Computed values

DFT (LDA) gives VMo3N2 (C2/m, #12) an average distance from the V site to its 3 nearest neighbors of 1.986 Å.